diamond cubic Si, P interstitial (Pᵢ)
functional: DD-RSH-CAM
distance from the P atom to its nearest neighbour, Si (charge 0): 2.16 Å
distance from the P atom to its nearest neighbour, Si (charge -1): 2.12 Å